B1 magnesium monoxide, missing Mg atom, charge +2, spin 2, about D4h symmetry, nucleus: O with 5 Mg at 2.07 to 2.10 Å, 3.0 Å from the atom with the most spin, mean of 2 alike by HSE06 (remark: HSE06, which gave the structure, may spread the hole too far) -> ¹⁷O principal hyperfine coupling constant (smallest in magnitude) 0.80 MHz, oxygen-17 hyperfine interaction tensor eigenvalue with the middle absolute value 0.80 MHz, ¹⁷O HFC principal value Aii (greatest in magnitude) -19.5 MHz, core contribution to the ¹⁷O Fermi contact term 7.72 MHz
reactant complex for gas-phase oxidative addition of CH3CH2I to Ru(C6H6) to give Ru(C2H5)(C6H6)I, triplet by PBE0-D3(BJ)//ωB97X-D3(BJ) (ωB97X-V for some structures) (remark: not checked against measurements) -> ΔH(298 K) relative to separated reactants -97.2 kJ/mol
gas-phase dissociative electron attachment e⁻ + MgCpH → MgH⁻ + Cp by r2SCAN-D4//ωB97X-D3(BJ) (remark: not checked against measurements) -> thermochemical threshold at 0 K 2.79 eV
bare W(110), reaction MeSO3H → CH3O3S* + H* (by C-H scission; MeSO3H = methanesulfonic acid), 1.13 nm² cell, gas at 10 Pa by transition-state theory on optB88-vdW//r2SCAN+rVV10 (remark: r2SCAN+rVV10 missed its lab check on sticking probabilities; a lower path may exist; a lower, reacted state exists; with estimated vibrations) -> decadic logarithm of the rate coefficient in s⁻¹ for reaction out of the adsorbed state at 250 °C 5.9
zinc-blende BP in F-43m, C on P's site, charge -1, no free-carrier scattering, 1e20 defects/cm³ by r2SCAN + T-matrix and Boltzmann transport (remark: this method missed its lab check on dopants that give free carriers) -> κL reduction at 300 K 23 %, excess thermal resistivity at 300 K 0.63 m K/kW
amorphous HfO2 with 6.7 OH/nm², trimethoxy(propyl)silane adsorbed, 1.19 nm² cell by transition-state theory on HSE06-D3(BJ)//r2SCAN+rVV10 (remark: not checked against measurements; one patch of a glass that a learned potential made) -> Arrhenius Ea for molecular desorption at 250 °C 1.51 eV, log10 of the rate constant for non-dissociative desorption in s⁻¹ at 150 °C 2.7, log10 of the rate constant for non-dissociative desorption in s⁻¹ at 250 °C 6.2, log10 of the rate constant for non-dissociative desorption in s⁻¹ at 350 °C 8.5, log10 of the rate constant for non-dissociative desorption in s⁻¹ at 450 °C 10.1
slab model of the orthorhombic Pca21 Hf0.5Zr0.5O2 (010) surface (free-standing, 8 cation layers), polar axis c, Hf and Zr in alternate planes, with 2 H2O taken up on each face per 27 Å² cell by r2SCAN+rVV10 (remark: not checked against measurements) -> mean QTAIM charge of the cations in cation plane 1 from the surface (top and bottom averaged) 2.68 e, mean QTAIM charge of the cations in cation plane 2 from the surface (top and bottom averaged) 2.67 e, mean QTAIM charge of the cations in cation plane 3 from the surface (top and bottom averaged) 2.67 e, mean QTAIM charge of the cations in cation plane 4 from the surface (top and bottom averaged) 2.67 e
Al3 Hf1 in I4/mmm, Hf on Al's site paired with interstitial Al, lowest such form found, D022 structure by PBEsol + dilute-defect thermodynamics with r2SCAN vibrations (remark: not checked against measurements) -> log10 ceq (per lattice site) at 400 °C, stoichiometric composition -16.0, log10 of the equilibrium defect concentration per lattice site at 400 °C with 0.2 at.% excess Al -23.6, log10 of the equilibrium defect concentration per lattice site at 400 °C with 0.2 at.% excess Hf -11.4
P-doped amorphous SiO2 (PSG) with eight Si atoms for every P atom (simulation cell Si32P4O74), one CO2 molecule, at one cell's lowest site, centred 2.7 Å from the nearest atom of the undisturbed glass, closest contact C to O 2.86 Å, at rest by r2SCAN+rVV10 (remark: the glass is a bond-switching model; bonds of the glass change) -> guest harm. vib. freq. (highest, glass fixed) 2410 cm⁻¹, 2nd highest harmonic frequency of the guest (host atoms fixed) 1350 cm⁻¹, 3rd highest harmonic vibrational wavenumber of the guest in the rigid glass 640 cm⁻¹, rigid-host harmonic frequency ω of guest mode 4 (in descending order of frequency) 640 cm⁻¹, rigid-host harmonic frequency ω of guest mode 5 (in descending order of frequency) 150 cm⁻¹, rigid-host harmonic frequency ω of guest mode 6 (in descending order of frequency) 120 cm⁻¹
rock salt AlN with La on 8.33% of the cation sites, stress-free, one quasi-random Al44La4N48 cell by LDA (remark: the same calculation in r2SCAN+rVV10 missed its lab check) -> energy relative to the wurtzite-type (B4) structure 303.0 meV per formula unit
anion dissociation (InCl2(NH3)⁻ → InCl(NH3) + Cl⁻, gas phase) by ωB97M-V//ωB97X-D3(BJ) (remark: not checked against measurements) -> dissociation energy at 0 K 1.45 eV
rock-salt AlN doped with 33.3 at.% Yb (cation basis), stress-free, one quasi-random Al32Yb16N48 cell by LDA (remark: the same calculation in r2SCAN+rVV10 missed its lab check) -> energy relative to the wurtzite-type (B4) structure 177.9 meV per formula unit
Sr-substituted polar orthorhombic ZrO2 with Sr on 3.12% of cation sites and 1.56% of the O sites vacant to compensate it, (111) film at +2% biaxial strain, one quasi-random Zr31SrO63 cell by r2SCAN+rVV10 -> ρ 5.832 g cm⁻³, effective polar-mode frequency 279 cm⁻¹
first intermediate in the aqueous cleavage of the Zr-O bond of Zr(OH)3-OZr(OH)3 (a cluster model of ZrO2) by two HF, 3 further explicit waters, etchant at 1 mol/L, its parts already together, a path on which the metal first binds the new group; at this point: with the bond whole and a new group other than water on the metal by ωB97M-V/SMD//B3LYP-D4 -> Zr-O WBO (bond to leaving group) 0.42, IAO-derived charge of the zirconium center 1.78 e, charge of the departing O atom in the intrinsic atomic orbital basis -0.82 e, Wiberg index of the Zr–F bond just formed 0.61
a-InGaZnO4 at a low density of 5.24 g/cm³, O atom (neighbours Ga at 1.85 Å (which has 4 O), Ga at 1.90 Å (5 O), In at 2.09 Å (3 O); 3.79 Å from the defect) at an O vacancy holding one H (charge -1; as H on metal; the missing O was bonded to 2 In and 2 Zn; nearest metals In at 1.5 Å, In at 2.1 Å, Zn at 2.5 Å, Zn at 2.6 Å and Ga at 3.9 Å) by r2SCAN ΔSCF (remark: not checked against measurements; a learned potential made the glass; metals trap two of the electrons, and in HSE06 such forms are almost never as stable as charge +1; without the cell's charged background, about 0.2 eV higher per unit of positive charge) -> O 1s binding energy relative to the average for oxygen in the defect-free film -0.36 eV
wurtzite Al0.75Sc0.25N with In on 2.08% of the cation sites, stress-free, one quasi-random Al35Sc12InN48 cell, single domain by r2SCAN (remark: not checked against measurements) -> piezoelectric tensor component e33 2.09 C m⁻², piezoelectric tensor component e31 -0.68 C m⁻², piezoelectric tensor component e15 -0.27 C m⁻², piezoelectric stress constant e31,f of a clamped thin film -1.71 C m⁻²